First-principles data

Q: What does r2SCAN+rVV10 give for the reaction SiMe3(NMe2) → SiMe3* + NMe2* (SiMe3(NMe2) = (dimethylamino)trimethylsilane) on Mo(110)-(2×1)-O (0.5 ML, threefold hollow sites) (lateral cell area: 1.12 nm²) (remark: this method missed its lab check on barriers)?
A: The reaction barrier from the adsorbed state is 0.58 eV and the transition-state energy referenced to the reactants at infinite separation is -0.35 eV.

Q: What does r2SCAN+rVV10 give for the band of the symmetric C-H stretch of CH3 bonded to O (one mode per cell) at the reacting site after the step N-H* + Hf(MeCp)2Me(OMe) → N-Hf(MeCp)2(OMe)* + CH4 on (0001) surface of β-Si3N4 bearing 6.0 NH2 and 6.0 NH per square nanometer (lateral cell size 1.5 nm²) (remark: such values missed their lab check in r2SCAN+rVV10; the product may have lower forms)?
A: The harmonic vibrational frequency is 2950 1/cm, the Morse estimate of the anharmonic vibrational wave number is 2816 1/cm and the harmonic frequency with H replaced by D is 2113 1/cm.

Task: estimate the transition-state theory on RPBE//r2SCAN+rVV10 result for the etch step Cl2(g) → Cl (held as an anion, near the surface but with no covalent bond to it) + Cl (on the site's own Si and its neighbour Ge), with the surface's Si-Ge (the named bond) parted (the first reaction of Cl2 near the Si-Ge dimer bond of (*Ge)2(*GeCl)SiCl; Ge in place of three of the site's Si neighbours) on Si(100)(2×1)-Cl, one Cl atop each dimer atom (lateral cell area of 1.18 nm²) (remark: r2SCAN+rVV10 missed its lab check on barriers; another bond may react more easily).
Answer: log10 of the reaction rate per free site (s⁻¹) from the gas at 1 Torr and 25 °C -18.7, log10 of the reaction rate per free site (s⁻¹) from the gas at 1 Torr and 250 °C -9.6 and log10 of the reaction rate per free site (s⁻¹) from the gas at 1 Torr and 600 °C -4.6

Task: estimate the rev-vdW-DF2//r2SCAN+rVV10 result for the reaction O-H* + Hf(NMe2)4 → O-Hf(NMe2)3* + HNMe2 (Hf(NMe2)4 = tetrakis(dimethylamido)hafnium) at a full inhibitor layer of butanethiol (bound by BuSH + OH* → C4H9S* + H2O; 4.1 per nm²), less one molecule per cell, on OH-terminated a-MoO3 (4.1 OH/nm²) as a model for molybdenum native oxide (lateral cell area: 1.46 nm²) (remark: not checked against measurements; one patch of a glass that a learned potential made).
Answer: final-state energy with products adsorbed, relative to reactants at infinite separation -2.13 eV and reaction energy from the separated reactants to the separated products -1.01 eV

Q: What does optB88-vdW//rev-vdW-DF2 give for the reaction Ta(CH3O)3* → Ta(CH3O)2* + CH3O* on N-terminated ε-TaN(10-11) (remark: the same calculation in rev-vdW-DF2 missed its lab check)?
A: The activation energy (E_a) relative to the adsorbed reactant state is 0.61 eV.

Task: estimate the DFT (r2SCAN) result for a Zn atom (bonded to 4 O; 2.62 Å from the defect) at interstitial H (charge +1; as a hydroxyl; nearest metals Zn at 2.3 Å, Zn at 2.4 Å, Zn at 2.5 Å, Zn at 2.6 Å and Zn at 2.7 Å) in amorphous In-Zn oxide (In:Zn = 1:3) (remark: such values missed their lab check; a learned potential made the glass).
Answer: zinc-67 quadrupolar coupling C_Q 17.2 MHz and asymmetry η_Q of the quadrupole coupling tensor 0.48

Q: What does PBEsol + harmonic transition-state theory on rescaled r2SCAN geometries and vibrations give for diffusion of interstitial F in cubic W (wolfram) (Pm-3n) (F2 pressure of 1 bar, dilute limit assumed, compound phases excluded) (remark: not checked against measurements)?
A: The common logarithm of the permeability coefficient in atoms per metre per second at 100 °C is -18.8, the common logarithm of the permeability coefficient in atoms per metre per second at 400 °C is -2.6 and the common logarithm of the permeability coefficient in atoms per metre per second at 800 °C is 5.0.

Task: estimate the B2GP-PLYP-D3(BJ)//ωB97X-D3(BJ) result for gaseous WCl3(OH) (name: trichloro(hydroxo)tungsten) (remark: not checked against measurements).
Answer: vertical ionization energy 7.90 eV, adiabatic ionisation energy 7.53 eV, vertical electron affinity EA_v 1.03 eV, adiabatic electron affinity 1.98 eV and vertical photodetachment energy of the anion 2.87 eV

Q: What does r2SCAN+rVV10 give for a vacuum-separated HfO2 (100) slab containing 8 cation planes and constructed from the non-centrosymmetric orthorhombic structure (space group Pca2_1) (polar direction c, at the film's own equilibrium in-plane lattice, areas of the bulk-truncated cell, no surface passivation) (remark: not checked against measurements)?
A: The average metal–oxygen bond distance for surface O bonded to 2 cations is 1.99 Å, the mean net Bader charge of surface O coordinated to 2 metal atoms is -1.25 e, the average metal–oxygen bond distance for surface O bonded to 3 cations is 2.08 Å, the mean net Bader charge of surface O coordinated to 3 metal atoms is -1.32 e, the average metal–oxygen bond distance for surface O bonded to 4 cations is 2.20 Å and the mean net Bader charge of surface O coordinated to 4 metal atoms is -1.35 e.

Task: estimate the CCSD(T)//ωB97X-D3(BJ) result for dissociative ionization of gaseous MgF(NH2) into Mg(NH2) + F⁺ + 2 e⁻ by electron impact (remark: not checked against measurements).
Answer: thermodynamic threshold (T = 0 K) 23.47 eV

Q: What does CCSD(T)//ωB97X-D3(BJ) give for F⁻ formation from gaseous CF3CH2CHF2 by electron-induced ion-pair dissociation, leaving CF3CH2CHF⁺ (parent molecule: 1,1,1,3,3-pentafluoropropane) (remark: not checked against measurements)?
A: The thermodynamic threshold (T = 0 K) is 10.27 eV.

Q: What does optB88-vdW//r2SCAN+rVV10 give for the reaction HfCp(NMe2)3 → Hf(C5H5)(NMe2)2* + NMe2* (HfCp(NMe2)3 = (cyclopentadienyl)tris(dimethylamido)hafnium) at a full inhibitor layer of trimethylamine (bound by NMe3 → C3H8N* + ½ H2; 3.2 per nm²) on clean (0001) facet of Ru (lateral cell area: 1.57 nm²) (remark: not checked against measurements; from a constrained structure, not a true saddle; the inhibitors move aside, over an unknown barrier)?
A: The transition-state energy referenced to the reactants at infinite separation is 1.69 eV, the reaction barrier from the adsorbed state is 2.68 eV and the shift of the transition-state energy by the inhibitor, inhibited less uninhibited surface, each at its best site is 3.40 eV.

Task: estimate the B2GP-PLYP-D3(BJ)//ωB97X-D3(BJ) result for the gas-phase dissociative ionization e⁻ + SiI(NMe2)3 → SiI(NMe2)2 + NMe2⁺ + 2 e⁻ (remark: not checked against measurements; a ground state's spin is unsure; the ion is taken intact, though it has a lower isomer).
Answer: thermodynamic threshold (T = 0 K) 12.89 eV

Task: estimate the HSE06 + transition-state theory with a kT/h prefactor result for the Si dangling bond with one Ge, one O and one Si neighbour near the interface of HfO2/SiO2 on (001)-oriented Si0.75Ge0.25 strained to Si (0.6 Å into the Si0.75Ge0.25 from interface 1, the upper (001) face of Si0.75Ge0.25 against SiO2, total charge 0, reaction: Si• + H2 → Si-H + H) (remark: one path at one site in one model; the released atom ends up bonded, not free; this method missed its lab check).
Answer: log10(k_f/s⁻¹) with zero-point energy correction at 125 °C 3.3, log10(k_f/s⁻¹) with zero-point energy correction at 400 °C 7.5, decadic logarithm of the ZPVE-corrected rate constant of the reverse reaction in s⁻¹ at 125 °C 4.1 and decadic logarithm of the ZPVE-corrected rate constant of the reverse reaction in s⁻¹ at 400 °C 8.0

Q: What does r2SCAN+rVV10//rev-vdW-DF2 give for the dissociation of adsorbed CHCHCHCCH into adsorbed CHCCHCHC and H on Cu(111) (remark: not checked against measurements)?
A: The energy of reaction with all species adsorbed separately is 0.40 eV.

Task: estimate the LAK on r2SCAN geometries result for an O atom (bonded to 2 Ga and 1 Zn; 3.80 Å from the defect) at interstitial H (charge -1; as a hydroxyl; nearest metals Ga at 2.3 Å, Zn at 2.6 Å, Ga at 2.7 Å, Zn at 2.9 Å and Zn at 3.3 Å) in amorphous In-Ga-Zn oxide (In:Ga:Zn = 1:3:2) (remark: such values missed their lab check; a learned potential made the glass; metals trap two of the electrons, and in HSE06 such forms are almost never as stable as charge +1).
Answer: ¹⁷O quadrupolar coupling constant C_Q 4.23 MHz

Q: What does PBE0-D3(BJ)//ωB97X-D3(BJ) give for the unimolecular decomposition of TaCl2Br2(g) to TaCl2Br(g) and Br(g) (remark: not checked against measurements; a ground state's spin is unsure)?
A: The bond dissociation energy (BDE) at 0 K is 3.82 eV.

Q: What does scalar-relativistic CCSD(T) give for an isolated pair of neutral Cr and Rb atoms (lowest electronic state found, relative to the separate atoms) (remark: not checked against measurements; less sure, as one determinant describes the pair poorly)?
A: The interatomic potential at 1 Å is 124.1 eV, the interatomic potential at 2.2 Å is 1.125 eV, the interatomic potential at 2.4 Å is 0.315 eV, the interatomic potential at 2.6 Å is -0.175 eV and the interatomic potential at 2.8 Å is -0.471 eV.

Q: What does rev-vdW-DF2 give for gaseous Cu2(C10H21N2O)2 (C10H21N2O has SMILES CC(C)N=C([N-]C(C)C)OC(C)C) (from the crystal with space group P21/c, 4 formula units per primitive cell, an ordered model of a disordered crystal)?
A: The permanent electric dipole moment (μ) is 1.44 D, the average length of the Cu–N bonds is 1.870 Å and the mean bridged Cu-Cu distance is 2.436 Å.

Task: estimate the ωB97M-V//ωB97X-D3(BJ) result for the gas-phase ion-pair formation e⁻ + ZrCl4(py) → ZrCl3(py)⁺ + Cl⁻ + e⁻ (py: pyridine) (remark: not checked against measurements).
Answer: thermodynamic threshold (T = 0 K) 6.80 eV

Q: What does ωB97M-V//ωB97X-D3(BJ) give for the gas-phase dissociative ionization e⁻ + Mo(EtCp)(CO)2(NO) → Mo(EtCp)(CO)2 + NO⁺ + 2 e⁻ (remark: not checked against measurements; far from the other functionals)?
A: The thermodynamic threshold (T = 0 K) is 12.44 eV.

Q: What does ωB97M-V//ωB97X-D3(BJ) give for dissociative ionization of gaseous GaCl2(NH3) into GaCl(NH3) + Cl⁺ + 2 e⁻ by electron impact (remark: not checked against measurements)?
A: The thermodynamic threshold (T = 0 K) is 15.49 eV.

Q: What does HSE06-D3(BJ)//r2SCAN+rVV10 give for the reaction O-H* + MoCl5 → O-MoCl4* + HCl at a full inhibitor layer of acetic acid (bound by AcOH + OH* → C2H3O2* + H2O; 5.4 per nm²), less one molecule per cell, on amorphous Al2O3 with 7.2 OH per 100 Å² of surface (lateral cell area: 1.11 nm²) (remark: not checked against measurements; a surface atom is drawn up, over an unknown barrier; one patch of a glass that a learned potential made; the reference layer relaxed to a lower form; the slab has a lower form)?
A: The final-state energy with products adsorbed, relative to reactants at infinite separation is -0.73 eV and the reaction energy from the separated reactants to the separated products is -0.16 eV.

Task: estimate the scalar-relativistic MP2 result for an isolated neutral P–Ti atom pair (unrestricted formalism, lowest electronic state obtained) (remark: less sure, as one determinant describes the pair poorly; unlike r2SCAN's).
Answer: number of excess majority-spin electrons at a distance of 2 Å 3

Q: What does r2SCAN+rVV10 give for the etch step (*CH2)(*O)2SiF + H(g) → (*O)2SiF• + *CH3 (H• breaking the Si-C back bond, from the C side; CH2 in place of one of the site's O neighbours) on OH-terminated α-cristobalite SiO2(101) (4.9 single silanols/nm²) (lateral cell area of 1.63 nm²)?
A: The Bader charge of the reacting Si at the TS is 2.77 e, the Bader charge of the reacting C at the TS is -1.06 e and the Bader charge of the reacting H at the TS is -0.04 e.

Q: What does r2SCAN+rVV10 give for a surface Ru atom (bonded to 6 Al and 4 Ru, and to C of the adsorbate; 0.1 Å above the adsorbate-free surface's top heavy atom; one of 2 alike) beside reacted HfCp(NMe2)3 (split into C11H22HfN3 (on Al and Ru) and H (on Ru)) on RuAl(110) (clean surface) (adsorbed at an areal density of 1.00/nm²) (remark: other products may be lower)?
A: The shortest Ru–Al bond is 2.55 Å, the d_max(Ru–Al) is 2.64 Å, the Ru-Ru bond length (min) is 2.94 Å, the longest Ru–Ru bond length is 3.08 Å and the ruthenium–carbon bond distance to the adsorbate is 2.38 Å.

Task: estimate the RPBE-D3//r2SCAN+rVV10 result for SiCl4 on defective single-layer MoS2 (unsupported), with 1 in 16 S sites of the top S layer vacant (molecular adsorbate, areal density 0.72 nm⁻²) (remark: not checked against measurements).
Answer: adsorption energy E_ads (negative = exothermic) -0.48 eV

Q: What does r2SCAN+rVV10 give for the reaction MoO2Cl2 → MoO2Cl* + Cl* at a full inhibitor layer of ethanol (bound by EtOH → C2H5O* + ½ H2; 4.2 per nm²) on clean (111) facet of Pt (lateral cell area: 1.67 nm²) (remark: not checked against measurements; the inhibitors move aside, over an unknown barrier; the reference layer relaxed to a lower form; the top may be a constrained point on the way into the layer)?
A: The transition-state energy referenced to the reactants at infinite separation is -0.18 eV and the shift of the transition-state energy by the inhibitor, inhibited less uninhibited surface, each at its best site is 1.41 eV.

Q: What does DFT (r2SCAN) give for In on Ga's site next to a vacancy of O in beta-Ga2O3 (C2/m) (charge 0, on the O site with 3 Ga at 1.84 to 1.94 Å and the Ga site with 4 O at 1.84 to 1.87 Å, atom: Ga with 3 O at 1.86 to 1.91 Å and 1 In at 2.56 Å, 1.7 Å from the defect)?
A: The Ga Bader charge q (ground state) is 1.40 e and the Ga Bader charge variation ΔQ with respect to the perfect lattice is -0.51 e.

Task: estimate the DFT (r2SCAN) result for a Cl-on-O substitution in monoclinic zirconium(IV) oxide (P21/c) (charge state -1, at the O site coordinated by 3 Zr at 2.05–2.16 Å) (remark: such values missed their lab check, which had only other elements).
Answer: ΔE_B(Zr 3d) w.r.t. perfect bulk (initial-state approx., 1 atom, 4.0 Å from defect center) -0.24 eV, ΔE_B(Zr 3d) w.r.t. perfect bulk (initial-state approx., 1 atom, 4.6 Å from defect center) -0.30 eV, ΔE_B(Zr 3d) w.r.t. perfect bulk (initial-state approx., 1 atom, 5.2 Å from defect center) -0.53 eV and ΔE_B(Zr 3d) w.r.t. perfect bulk (initial-state approx., 1 atom, 5.3 Å from defect center) -0.74 eV

Task: estimate the PBEsol + Kubo-Greenwood result for randomly placed O atoms on C sites in TiC (Fm-3m) (5.8 per 100 lattice sites, or 12% of the C sites, atoms at rest, averaged over directions) (remark: not checked against measurements; the extrapolation to zero broadening is over 20% unsure).
Answer: residual resistivity ρ_0 53.1 μΩ·cm and residual resistivity per unit defect concentration 9.2 μΩ cm per % of sites

Q: What does DFT (r2SCAN) give for an In atom (with a share of the trapped electrons; neighbours O at 2.06, 2.22, 2.28 and 2.31 Å; nearest metal Ga at 2.62 Å; 1.58 Å from the defect) at an O vacancy (charge 0; the missing O was bonded to 2 In and 2 Ga; nearest metals In at 1.6 Å, Ga at 2.0 Å, Ga at 2.4 Å, In at 2.6 Å and Zn at 2.9 Å) in InGaZnO4 (amorphous) (remark: a learned potential made the glass)?
A: The defect-induced increase in the s-electron population of the atom's sphere is 0.17.